Simulation summary

PrMg2 (100) (Fd-3m)/ZnSe (100) (F-43m) stack | r²SCAN+rVV10 | closest atomic contact across the interface 2.54 Å | interface dipole -0.94 eV
P-6m2 WN(0001) on P6322 BaAl2O4(0001) | r²SCAN+rVV10 | closest atomic contact across the interface 2.07 Å | interface dipole 2.26 eV